Formula	Case	Theory	Remark	Result
amorphous SiO2 network averaging 1/6 OH group per Si atom (model stoichiometry Si36O75H6)	one Cl2 molecule, at one cell's bottleneck, in a ring of 11 Si and 11 O atoms, centred 2.07 Å from the nearest atom of the undisturbed glass, closest contact Cl to O 2.68 Å	r2SCAN+rVV10	not checked against measurements; the glass is a bond-switching model; counted from a lower form of the glass; a lower path may be missing	permeation activation energy E_P (maximum along the most favorable pathway through the glass, measured from the free gas) 1.96 eV; bottleneck energy of the easiest diffusion path through the glass, relative to the most stable site 2.32 eV; ΔZPE (permeation barrier) 0.04 eV
glassy TiSi2O6	one CO2 molecule, at one cell's bottleneck, in a ring of 7 Si and 7 O atoms, centred 1.74 Å from the nearest atom of the undisturbed glass, closest contact C to O 2.56 Å	PBE0-D3(BJ) on r2SCAN+rVV10 geometries	not checked against measurements; a learned potential made the glass; for the intact gas, which may also react with the glass	permeation activation energy E_P (maximum along the most favorable pathway through the glass, measured from the free gas) 1.03 eV; bottleneck energy of the easiest diffusion path through the glass, relative to the most stable site 1.56 eV
glassy Ta2O5	one Kr atom, at one cell's bottleneck, in a ring of 6 Ta and 6 O atoms, centred 1.66 Å from the nearest atom of the undisturbed glass, closest contact Kr to O 2.50 Å	rev-vdW-DF2 on r2SCAN+rVV10 geometries	not checked against measurements; a learned potential made the glass; bonds of the glass change; one of the path's saddles is unconfirmed, so the barrier may be too low	permeation activation energy E_P (maximum along the most favorable pathway through the glass, measured from the free gas) 4.82 eV; bottleneck energy of the easiest diffusion path through the glass, relative to the most stable site 3.56 eV
glassy MgSiO3	one N2 molecule, at one cell's bottleneck, in a ring of 3 Mg, 3 Si and 6 O atoms, centred 1.32 Å from the nearest atom of the undisturbed glass, closest contact N to Mg 2.33 Å	rev-vdW-DF2 on r2SCAN+rVV10 geometries	not checked against measurements; a learned potential made the glass; bonds of the glass change; a lower path may be missing; the top is approximate, as no saddle converged	permeation activation energy E_P (maximum along the most favorable pathway through the glass, measured from the free gas) 3.45 eV; bottleneck energy of the easiest diffusion path through the glass, relative to the most stable site 3.30 eV
amorphous SiOₓ with x = 1.75 (modelled as Si40O70)	one N2 molecule, at one cell's bottleneck, in a ring of 7 Si and 6 O atoms, centred 2.13 Å from the nearest atom of the undisturbed glass, closest contact N to O 2.56 Å	rev-vdW-DF2 on r2SCAN+rVV10 geometries	not checked against measurements; the glass is a bond-switching model	permeation activation energy E_P (maximum along the most favorable pathway through the glass, measured from the free gas) 1.39 eV; bottleneck energy of the easiest diffusion path through the glass, relative to the most stable site 1.67 eV
glassy WO3	one Ar atom, at one cell's bottleneck, centred 2.92 Å from the nearest atom of the undisturbed glass, closest contact Ar to O 2.99 Å	PBE0-D3(BJ) on r2SCAN+rVV10 geometries	not checked against measurements; a learned potential made the glass; its cells are open ones, with large voids	permeation activation energy E_P (maximum along the most favorable pathway through the glass, measured from the free gas) -0.04 eV; bottleneck energy of the easiest diffusion path through the glass, relative to the most stable site 0.19 eV
amorphous InGaZnO4	one Kr atom	rev-vdW-DF2 on r2SCAN+rVV10 geometries	not checked against measurements; a learned potential made the glass; in some cells a lower path may be missing, or the gas only turns or shifts at the saddle, or one of the path's saddles is unconfirmed, so the barrier may be too low	median activation energy of permeability for 5 model cells (peak of the lowest-barrier path across the glass, gas-phase reference) 4.98 eV
Si52N56H16 model of Si-rich a-SiN:H with 13% hydrogen content	one NH3 molecule, at one cell's bottleneck, in a ring of 10 Si and 6 N atoms, centred 1.33 Å from the nearest atom of the undisturbed glass, closest contact H to H 1.65 Å	PBE0-D3(BJ) on r2SCAN+rVV10 geometries	not checked against measurements; the glass is a bond-switching model; for the intact gas, which may also react with the glass; a lower path may be missing	permeation activation energy E_P (maximum along the most favorable pathway through the glass, measured from the free gas) 1.58 eV; bottleneck energy of the easiest diffusion path through the glass, relative to the most stable site 2.11 eV
glassy ZrSiO4	one H2O molecule, at one cell's bottleneck, in a ring of 4 Zr, 2 Si and 6 O atoms, centred 2.03 Å from the nearest atom of the undisturbed glass, closest contact H to O 1.63 Å	PBE0-D3(BJ) on r2SCAN+rVV10 geometries	not checked against measurements; a learned potential made the glass; for the intact gas, which may also react with the glass; a lower path may be missing	permeation activation energy E_P (maximum along the most favorable pathway through the glass, measured from the free gas) 0.97 eV; bottleneck energy of the easiest diffusion path through the glass, relative to the most stable site 2.24 eV
amorphous SnO2	one Ne atom, at one cell's bottleneck, in a ring of 6 Sn and 6 O atoms, centred 1.53 Å from the nearest atom of the undisturbed glass, closest contact Ne to O 2.14 Å	r2SCAN on r2SCAN+rVV10 geometries	not checked against measurements; a learned potential made the glass; bonds of the glass change	permeation activation energy E_P (maximum along the most favorable pathway through the glass, measured from the free gas) 2.64 eV; bottleneck energy of the easiest diffusion path through the glass, relative to the most stable site 2.64 eV
amorphous Zr2Al2O7	one N2 molecule, at one cell's bottleneck, in a ring of 1 Al, 3 Zr and 4 O atoms, centred 1.84 Å from the nearest atom of the undisturbed glass, closest contact N to O 2.18 Å	PBE0-D3(BJ) on r2SCAN+rVV10 geometries	not checked against measurements; a learned potential made the glass; bonds of the glass change; for the intact gas, which may also react with the glass; the gas is partly an ion, which semilocal DFT favours; the barrier is only a lower bound for its path; a lower path may be missing	permeation activation energy E_P (maximum along the most favorable pathway through the glass, measured from the free gas) 5.03 eV; bottleneck energy of the easiest diffusion path through the glass, relative to the most stable site 3.75 eV
glassy CaMgSi2O6	one H2O molecule, at one cell's bottleneck, centred 1.93 Å from the nearest atom of the undisturbed glass, closest contact H to O 1.53 Å	r2SCAN+rVV10	not checked against measurements; a learned potential made the glass; bonds of the glass change; for the intact gas, which may also react with the glass; a lower path may be missing	permeation activation energy E_P (maximum along the most favorable pathway through the glass, measured from the free gas) 0.23 eV; bottleneck energy of the easiest diffusion path through the glass, relative to the most stable site 1.56 eV; ΔZPE (permeation barrier) 0.10 eV